formula & system & theory & vacuum-aligned highest occupied eigenvalue of the slab in the final state without any gas-phase product [eV] & E$_{LUMO}$ − E$_{vac}$ of the slab after reaction, with any gaseous byproduct removed [eV] & difference in surface-normal dipole per cell, reacted surface without any gaseous product minus the step's starting surface (positive towards the vacuum) [e Å] \\
\hline
α-cristobalite SiO$_{2}$(101) with a single-silanol density of 4.9 nm⁻² & reaction O-GaEt2* + NH2 → O-GaEt(CH2CH2)* + NH3 (hydrogen abstraction by a radical; following O-H* + GaEt3 → O-GaEt2* + C2H6; the grafted Ga is bonded to one O and one OH of the surface), 1.63 nm² cell & r2SCAN+rVV10 & -4.20 & -1.80 & -0.02 \\